Within transition-state theory on rev-vdW-DF2//r2SCAN+rVV10, the reaction Ru(tmm)(CO)3 → Ru(tmm)(CO)2* + CO (Ru(tmm)(CO)3 = tricarbonyl(trimethylenemethane)ruthenium) at a full inhibitor layer of butanoic acid (bound by nPrCOOH + OH* → C4H7O2* + H2O; 3.4 per nm²) on a-SiO₂ with a surface OH coverage of 4.1 per nm² (surface cell area 1.45 nm², p = 10 Pa) (remark: not checked against measurements; an unconfirmed saddle; one patch of a glass that a learned potential made; the separated products may be too high; the slab has a lower form; with estimated vibrations) is found to have a base-10 logarithm of the per-site net rate in s⁻¹ at 150 °C, assuming no competing reactions of -19.7, a base-10 logarithm of the per-site net rate in s⁻¹ at 250 °C, assuming no competing reactions of -16.2 and a base-10 logarithm of the per-site net rate in s⁻¹ at 350 °C, assuming no competing reactions of -13.9. Within transition-state theory on optB88-vdW//r2SCAN+rVV10, the reaction MoOF4 → MoOF3* + F* at a full inhibitor layer of bis(dimethylamino)dimethylsilane (bound by SiMe2(NMe2)2 → SiC4H12N* + C2H6N*; 1.1 per nm²) on bare TiN(100) slab (surface cell area 1.78 nm², p = 10 Pa) (remark: not checked against measurements; its electronic state is in doubt; the product can fall back, so it assumes a further step that takes 1 s; with estimated vibrations) is found to have a base-10 logarithm of the per-site net rate in s⁻¹ at 250 °C, assuming no competing reactions of -2.8, a base-10 logarithm of the per-site net rate in s⁻¹ at 400 °C, assuming no competing reactions of -2.1 and a base-10 logarithm of the per-site net rate in s⁻¹ at 550 °C, assuming no competing reactions of -1.7. Within transition-state theory on rev-vdW-DF2//r2SCAN+rVV10, the reaction [C2H3O2]* + Ru(EtCp)2 → EtCp* + [C2H3O2]Ru(EtCp)* (Ru(EtCp)2 = bis(ethylcyclopentadienyl)ruthenium) at a full inhibitor layer of acetic acid (bound by AcOH + OH* → C2H3O2* + H2O; 6.7 per nm²), less one molecule per cell, on amorphous HfO2 with 6.7 OH per nm² (1.19 nm² cell, gas at 10 Pa) (remark: not checked against measurements; from a constrained structure, not a true saddle; one patch of a glass that a learned potential made; the final products' energy is unknown; with estimated vibrations) is found to have a base-10 logarithm of the per-site net rate in s⁻¹ at 150 °C, assuming no competing reactions of -50.0, a base-10 logarithm of the per-site net rate in s⁻¹ at 250 °C, assuming no competing reactions of -40.8 and a base-10 logarithm of the per-site net rate in s⁻¹ at 350 °C, assuming no competing reactions of -34.6. Within transition-state theory on r2SCAN+rVV10, the reaction Hf(NMe2)4 → Hf(NMe2)3* + NMe2* (Hf(NMe2)4 = tetrakis(dimethylamido)hafnium) at a full inhibitor layer of HCOOH (bound by HCOOH → CHO2* + ½ H2; 7.6 per nm²) on bare ruthenium(0001) (surface cell area 1.57 nm², p = 10 Pa) (remark: not checked against measurements; from a constrained structure, not a true saddle; the final products' energy is unknown; the inhibitors move aside, over an unknown barrier; with estimated vibrations) is found to have a base-10 logarithm of the per-site net rate in s⁻¹ at 150 °C, assuming no competing reactions of -53.2, a base-10 logarithm of the per-site net rate in s⁻¹ at 250 °C, assuming no competing reactions of -44.4 and a base-10 logarithm of the per-site net rate in s⁻¹ at 350 °C, assuming no competing reactions of -38.3. Within transition-state theory on rev-vdW-DF2//r2SCAN+rVV10, the reaction [C2HN3]H* + RuO4 → [C2HN3]ORuO2(OH)* at a full inhibitor layer of 1,2,4-triazole (bound by triazole + NH2* → C2H2N3* + NH3; 3.4 per nm²) on amorphous Si₃N₄ with 4.3 NH₂ and 4.3 NH per 100 Å² of surface (surface cell area 1.16 nm², p = 10 Pa) (remark: not checked against measurements; its edge-sharing tetrahedra may be unusually reactive; one patch of a glass that a learned potential made; the slab has a lower form; with estimated vibrations) is found to have a base-10 logarithm of the per-site net rate in s⁻¹ at 150 °C, assuming no competing reactions of -7.8, a base-10 logarithm of the per-site net rate in s⁻¹ at 250 °C, assuming no competing reactions of -6.3 and a base-10 logarithm of the per-site net rate in s⁻¹ at 350 °C, assuming no competing reactions of -5.2. The reaction HfCl4 → HfCl4* (between the inhibitors) at a full inhibitor layer of diethyl disulfide (bound by Et2S2 → 2 C2H5S*; 2.7 per nm²), less one molecule per cell, on bare tungsten(110) (surface cell area 1.48 nm², p = 10 Pa) was studied in transition-state theory on optB88-vdW//r2SCAN+rVV10 (remark: not checked against measurements; from a constrained structure, not a true saddle; the inhibitors move aside, over an unknown barrier; the top may be a constrained point on the way into the layer; with estimated vibrations), where its base-10 logarithm of the per-site net rate in s⁻¹ at 150 °C, assuming no competing reactions equals 4.2, its base-10 logarithm of the per-site net rate in s⁻¹ at 250 °C, assuming no competing reactions equals 4.1 and its base-10 logarithm of the per-site net rate in s⁻¹ at 350 °C, assuming no competing reactions equals 2.8. Within transition-state theory on rev-vdW-DF2//r2SCAN+rVV10, the reaction RuO4 → RuO4* (between the inhibitors) at a full inhibitor layer of benzotriazole (bound by benzotriazole → C6H4N3* + ½ H2; 4.7 per nm²) on bare copper(111) (surface cell area 1.48 nm², p = 10 Pa) (remark: not checked against measurements; from a constrained structure, not a true saddle; the adsorbed precursor is ionized, so this holds only at about one per cell; the inhibitors move aside, over an unknown barrier; the top may be a constrained point on the way into the layer; with estimated vibrations) is found to have a base-10 logarithm of the per-site net rate in s⁻¹ at 150 °C, assuming no competing reactions of -13.2, a base-10 logarithm of the per-site net rate in s⁻¹ at 250 °C, assuming no competing reactions of -10.6 and a base-10 logarithm of the per-site net rate in s⁻¹ at 350 °C, assuming no competing reactions of -8.7. Within transition-state theory on r2SCAN+rVV10, the reaction MoCl5 → MoCl4* + Cl* at a full inhibitor layer of methanethiol (bound by MeSH → CH3S* + ½ H2; 7.8 per nm²) on bare molybdenum(110) (surface cell area 1.54 nm², p = 10 Pa) (remark: not checked against measurements; a product has no bond to the surface, and might desorb; an unconfirmed saddle; each molecule is taken to wait as the bound ion; the adsorbed precursor is ionized, so this holds only at about one per cell; the product can fall back, so it assumes a further step that takes 1 s; with estimated vibrations) is found to have a base-10 logarithm of the per-site net rate in s⁻¹ at 250 °C, assuming no competing reactions of -10.5, a base-10 logarithm of the per-site net rate in s⁻¹ at 400 °C, assuming no competing reactions of -8.5 and a base-10 logarithm of the per-site net rate in s⁻¹ at 550 °C, assuming no competing reactions of -7.1. Within transition-state theory on HSE06-D3(BJ)//r2SCAN+rVV10, the reaction O-H* + GaMe3 → O-GaMe2* + CH4 (GaMe3 = trimethylgallium) on a-Al₂O₃ with a surface OH coverage of 7.2 per nm² (surface cell area 1.11 nm², p = 10 Pa) (remark: r2SCAN+rVV10 missed its lab check on sticking probabilities; includes a surface proton's move; one patch of a glass that a learned potential made; the slab has a lower form) is found to have a base-10 logarithm of the per-site net rate in s⁻¹ at 150 °C, assuming no competing reactions of 4.4, a base-10 logarithm of the per-site net rate in s⁻¹ at 250 °C, assuming no competing reactions of 4.3, a base-10 logarithm of the per-site net rate in s⁻¹ at 350 °C, assuming no competing reactions of 4.2 and a base-10 logarithm of the per-site net rate in s⁻¹ at 450 °C, assuming no competing reactions of 4.0.